{"formula": "trigonal ordered Mg0.5Cd0.5Se", "sg": "P3m1", "xc": "LDA", "density [g/cm3]": 4.637, "mean nearest-neighbour (NN) spacing [angstrom]": 2.566, "unit-cell parameter a [angstrom]": 4.221, "cell length c [angstrom]": 6.839, "mean distance between the cadmium site and the 4 closest atoms [angstrom]": 2.604}
{"formula": "SiO2", "sg": "I41/amd", "case": "at 4 GPa", "xc": "PBEsol", "density [g/cm3]": 3.914, "mean nearest-neighbour (NN) spacing [angstrom]": 1.758, "shortest distance between silicon and a neighbouring atom [angstrom]": 1.758, "experimental value": "SiO2 (hexagonal) at ambient pressure: density 2650 kg/m³ (298 K)"}
{"formula": "3R-NbS2", "xc": "PBE+D3(BJ)", "density [g/cm3]": 4.700, "mean nearest-neighbour (NN) spacing [angstrom]": 2.464, "unit-cell parameter a [angstrom]": 3.300, "cell length c [angstrom]": 17.65, "mean distance between the niobium site and the 6 closest atoms [angstrom]": 2.465, "experimental value": "density 4.4 g/cm³ (rhombohedral, 298 K), a = 3.33, c = 17.81 Å (rhombohedral)"}
{"formula": "rhombohedral BaNi2N2O8", "sg": "R-3", "xc": "PBEsol", "density [g/cm3]": 5.017, "mean nearest-neighbour (NN) spacing [angstrom]": 1.588, "unit-cell parameter a [angstrom]": 4.582, "cell length c [angstrom]": 22.43, "mean distance between the nitrogen site and the 4 closest atoms [angstrom]": 1.405}
{"formula": "CuCl2", "sg": "P-3m1", "xc": "PBE+D3(BJ)", "density [g/cm3]": 3.803, "mean nearest-neighbour (NN) spacing [angstrom]": 2.421, "unit-cell parameter a [angstrom]": 3.494, "cell length c [angstrom]": 5.553, "shortest distance between copper and a neighbouring atom [angstrom]": 2.421, "experimental value": "CuCl2 (tolbachite, C2/m): density 3.4 g/cm³"}
{"formula": "Nb2CSi", "sg": "Pmmn", "xc": "r2SCAN", "density [g/cm3]": 6.583, "mean nearest-neighbour (NN) spacing [angstrom]": 2.247, "unit-cell parameter a [angstrom]": 3.140, "unit-cell parameter b [angstrom]": 4.801, "cell length c [angstrom]": 7.561, "mean distance between the niobium site and the 2 closest atoms [angstrom]": 2.147}
{"formula": "trigonal Ga3P2As", "sg": "P3m1", "xc": "LDA", "density [g/cm3]": 4.690, "mean nearest-neighbour (NN) spacing [angstrom]": 2.349, "unit-cell parameter a [angstrom]": 3.865, "cell length c [angstrom]": 9.470, "mean distance between the gallium site and the 4 closest atoms [angstrom]": 2.367}
{"formula": "orthorhombic ordered Ta0.5Nb0.5P", "sg": "Imm2", "xc": "PBE", "density [g/cm3]": 8.742, "mean nearest-neighbour (NN) spacing [angstrom]": 2.539}
{"formula": "tetragonal ZrV2N3", "sg": "I4/mmm", "xc": "PBEsol", "density [g/cm3]": 6.614, "mean nearest-neighbour (NN) spacing [angstrom]": 2.008, "unit-cell parameter a [angstrom]": 3.030, "cell length c [angstrom]": 12.86, "mean distance between the vanadium site and the 6 closest atoms [angstrom]": 2.138}
{"formula": "orthorhombic ZrHfMo2Si4", "sg": "Pmm2", "xc": "PBE", "density [g/cm3]": 7.172, "mean nearest-neighbour (NN) spacing [angstrom]": 2.615, "unit-cell parameter a [angstrom]": 3.100, "unit-cell parameter b [angstrom]": 7.961, "cell length c [angstrom]": 5.385, "mean distance between the hafnium site and the 12 closest atoms [angstrom]": 2.953}
{"formula": "orthorhombic HfSnO4", "sg": "Imma", "xc": "PBEsol", "density [g/cm3]": 6.613, "mean nearest-neighbour (NN) spacing [angstrom]": 2.092, "unit-cell parameter a [angstrom]": 6.304, "unit-cell parameter b [angstrom]": 6.389, "cell length c [angstrom]": 9.007, "mean distance between the oxygen site and the 3 closest atoms [angstrom]": 2.100}
{"formula": "monoclinic ordered Hf0.5Ti0.5O2", "sg": "P2_1/c", "xc": "PBEsol", "density [g/cm3]": 7.097, "mean nearest-neighbour (NN) spacing [angstrom]": 1.968, "unit-cell parameter a [angstrom]": 5.592, "unit-cell parameter b [angstrom]": 4.720, "cell length c [angstrom]": 5.608, "β angle of the conventional unit cell [deg]": 113.4, "experimental value": "Hf0.5Ti0.5O2 (Pbcn): density 7.21 g/cm³"}
{"formula": "rhombohedral Na3H6AsO7", "sg": "R3", "xc": "PBE", "density [g/cm3]": 2.599, "mean nearest-neighbour (NN) spacing [angstrom]": 1.451, "unit-cell parameter a [angstrom]": 8.598, "cell length c [angstrom]": 7.842, "mean distance between the arsenic site and the 4 closest atoms [angstrom]": 1.734}
{"formula": "cubic Ba2Si", "sg": "Fm-3m", "xc": "r2SCAN", "density [g/cm3]": 3.894, "mean nearest-neighbour (NN) spacing [angstrom]": 3.474, "unit-cell parameter a [angstrom]": 8.023, "mean distance between the barium site and the 4 closest atoms [angstrom]": 3.474}
{"formula": "hexagonal ZnAl2PbO6", "sg": "P-6m2", "xc": "PBE", "density [g/cm3]": 5.884, "mean nearest-neighbour (NN) spacing [angstrom]": 2.034, "unit-cell parameter a [angstrom]": 3.417, "cell length c [angstrom]": 11.79, "mean distance between the aluminum site and the 7 closest atoms [angstrom]": 2.221}
{"formula": "orthorhombic Hf3MoN4", "sg": "Cmmm", "xc": "PBEsol", "density [g/cm3]": 12.93, "mean nearest-neighbour (NN) spacing [angstrom]": 2.209, "unit-cell parameter a [angstrom]": 6.260, "unit-cell parameter b [angstrom]": 8.912, "cell length c [angstrom]": 3.165, "mean distance between the hafnium site and the 6 closest atoms [angstrom]": 2.217}
{"formula": "orthorhombic In2Sc4GaN7", "sg": "Imm2", "xc": "PBE", "density [g/cm3]": 5.820, "mean nearest-neighbour (NN) spacing [angstrom]": 2.234, "unit-cell parameter a [angstrom]": 3.217, "unit-cell parameter b [angstrom]": 4.587, "cell length c [angstrom]": 22.32, "mean distance between the gallium site and the 6 closest atoms [angstrom]": 2.235}
{"formula": "orthorhombic CuO", "sg": "Cmc2_1", "xc": "PBE", "density [g/cm3]": 5.689, "mean nearest-neighbour (NN) spacing [angstrom]": 1.934, "unit-cell parameter a [angstrom]": 3.152, "unit-cell parameter b [angstrom]": 5.466, "cell length c [angstrom]": 5.391, "mean distance between the copper site and the 4 closest atoms [angstrom]": 1.964, "experimental value": "CuO (C2/c): density 6.4 g/cm³ (293 to 298 K)"}
{"formula": "tetragonal ZrMoN2", "sg": "P4/mmm", "xc": "PBEsol", "density [g/cm3]": 8.250, "mean nearest-neighbour (NN) spacing [angstrom]": 2.209, "unit-cell parameter a [angstrom]": 3.123, "cell length c [angstrom]": 4.439, "mean distance between the zirconium site and the 6 closest atoms [angstrom]": 2.212}
{"formula": "rhombohedral Li2VCo3O8", "sg": "R3m", "xc": "PBE", "density [g/cm3]": 4.651, "mean nearest-neighbour (NN) spacing [angstrom]": 1.830, "unit-cell parameter a [angstrom]": 5.715, "cell length c [angstrom]": 14.00, "mean distance between the vanadium site and the 4 closest atoms [angstrom]": 1.780}
{"formula": "tetragonal CoPdSn4", "sg": "P4/mmm", "xc": "PBEsol", "density [g/cm3]": 8.591, "mean nearest-neighbour (NN) spacing [angstrom]": 2.689, "unit-cell parameter a [angstrom]": 4.413, "cell length c [angstrom]": 6.354, "mean distance between the palladium site and the 8 closest atoms [angstrom]": 2.766}
{"formula": "trigonal SbTaC2", "sg": "P3m1", "xc": "PBE+D3(BJ)", "density [g/cm3]": 8.017, "mean nearest-neighbour (NN) spacing [angstrom]": 2.107, "unit-cell parameter a [angstrom]": 3.417, "cell length c [angstrom]": 20.08, "mean first-shell distance at the Sb site [angstrom]": 2.182}
{"formula": "orthorhombic ordered Si0.25Ge0.75", "sg": "Cmcm", "xc": "PBE", "density [g/cm3]": 4.447, "mean nearest-neighbour (NN) spacing [angstrom]": 2.432, "unit-cell parameter a [angstrom]": 8.041, "unit-cell parameter b [angstrom]": 11.35, "cell length c [angstrom]": 4.025, "mean distance between the silicon site and the 4 closest atoms [angstrom]": 2.435}
{"formula": "trigonal AlLuO3", "sg": "P3m1", "xc": "PBE+D3(BJ)", "density [g/cm3]": 7.146, "mean nearest-neighbour (NN) spacing [angstrom]": 1.934, "unit-cell parameter a [angstrom]": 3.247, "cell length c [angstrom]": 6.363, "mean distance between the lutetium site and the 6 closest atoms [angstrom]": 2.187, "experimental value": "AlLuO3 (perovskite, Pnma): density 8.34 g/cm³ (single crystal)"}